| crystal | symmetry | theory | result | experimental value |
|---|---|---|---|---|
| CaSc₂Ru | P4/mmm | PBEsol | modulus of rigidity (Hill average) 29.52 GPa; Young's modulus (Voigt–Reuss–Hill average) 75.70 GPa; elastic stiffness constant C11 154.1 GPa; elastic stiffness constant C12 19.16 GPa; elastic stiffness constant C13 30.59 GPa; elastic stiffness constant C33 74.95 GPa | - |
| Nb4W5 | P-3m1 | PET-OMat-S (machine-learned potential) | modulus of rigidity (Hill average) 72.19 GPa; Young's modulus (Voigt–Reuss–Hill average) 196.3 GPa; elastic stiffness constant C11 323.6 GPa; elastic stiffness constant C12 182.6 GPa; elastic stiffness constant C13 190.9 GPa; elastic stiffness constant C33 320.2 GPa | - |
| gallium phosphide | - | PBEsol | modulus of rigidity (Hill average) 53.54 GPa; Young's modulus (Voigt–Reuss–Hill average) 132.9 GPa; elastic stiffness constant C11 135.5 GPa; elastic stiffness constant C12 60.44 GPa; elastic stiffness constant C44 67.95 GPa | shear modulus 56 GPa (polycrystal, 298 K), Young's modulus 140 GPa, C11 140.5 GPa (zinc blende, 300 K), C12 62.53 GPa (zincblende, single crystal, 300 K, n-type, 1-8e16 cm-3), C44 70.47 GPa (zincblende, single crystal, 300 K, n-type, 1-8e16 cm-3) |
| MnCo₄ | I4/m | MACE-MPA-0 (machine-learned potential) | modulus of rigidity (Hill average) 82.83 GPa; Young's modulus (Voigt–Reuss–Hill average) 208.0 GPa; elastic stiffness constant C11 228.2 GPa; elastic stiffness constant C12 74.43 GPa; elastic stiffness constant C13 117.1 GPa; elastic stiffness constant C33 203.5 GPa | - |
| CaMgLa2 | Fm-3m | MACE-MPA-0 (machine-learned potential) | modulus of rigidity (Hill average) 13.42 GPa; Young's modulus (Voigt–Reuss–Hill average) 35.22 GPa; elastic stiffness constant C11 37.57 GPa; elastic stiffness constant C12 28.19 GPa; elastic stiffness constant C44 26.20 GPa; νH 0.313 | - |
| Ti3Cu2 | I4/mmm | PET-OMat-S (machine-learned potential) | modulus of rigidity (Hill average) 49.73 GPa; Young's modulus (Voigt–Reuss–Hill average) 131.0 GPa; elastic stiffness constant C11 152.8 GPa; elastic stiffness constant C12 105.0 GPa; elastic stiffness constant C13 101.7 GPa; elastic stiffness constant C33 152.8 GPa | - |
| Hf₂PbSiO₈ | Cmm2 | MACE-MPA-0 (machine-learned potential) | modulus of rigidity (Hill average) 90.44 GPa; Young's modulus (Voigt–Reuss–Hill average) 233.7 GPa; νH 0.292; longitudinal wave velocity of the polycrystalline aggregate 6.055 km s⁻¹; aggregate shear-wave velocity VS 3.283 km s⁻¹; θD from the mean sound velocity 478.0 K | - |
| MgHg4STe4 | Imm2 | PET-OMat-S (machine-learned potential) | modulus of rigidity (Hill average) 13.86 GPa; Young's modulus (Voigt–Reuss–Hill average) 36.77 GPa; νH 0.326; longitudinal wave velocity of the polycrystalline aggregate 2.834 km s⁻¹; aggregate shear-wave velocity VS 1.439 km s⁻¹; θD from the mean sound velocity 148.3 K | - |
| BaCuGaSi2 | I-4m2 | PET-OMat-S (machine-learned potential) | modulus of rigidity (Hill average) 35.13 GPa; Young's modulus (Voigt–Reuss–Hill average) 89.87 GPa; elastic stiffness constant C11 101.3 GPa; elastic stiffness constant C12 50.27 GPa; elastic stiffness constant C13 48.96 GPa; elastic stiffness constant C33 111.9 GPa | - |
| Ba₂HgO₃ | R3̄m | PET-OMat-S+D3(BJ) (machine-learned potential) | modulus of rigidity (Hill average) 12.91 GPa; Young's modulus (Voigt–Reuss–Hill average) 36.00 GPa; elastic stiffness constant C11 72.95 GPa; elastic stiffness constant C12 38.23 GPa; elastic stiffness constant C13 44.52 GPa; elastic stiffness constant C33 131.4 GPa | - |
| HfAg₂ | P4/nmm | r²SCAN | modulus of rigidity (Hill average) 39.86 GPa; Young's modulus (Voigt–Reuss–Hill average) 106.7 GPa; elastic stiffness constant C11 161.4 GPa; elastic stiffness constant C12 73.08 GPa; elastic stiffness constant C13 100.3 GPa; elastic stiffness constant C33 125.8 GPa | - |
| Hg₃STeSe | Cc | PET-MAD-S 1.6 (machine-learned potential) | modulus of rigidity (Hill average) 13.23 GPa; Young's modulus (Voigt–Reuss–Hill average) 36.21 GPa; maximum phonon frequency at Γ (simulation cell) 245.6 cm-1; mixing energy relative to Hg₃SSe₂ and Hg₃STe₂ in the Cc structure 3.308 meV atom⁻¹; νH 0.369; longitudinal wave velocity of the polycrystalline aggregate 2.876 km s⁻¹ | - |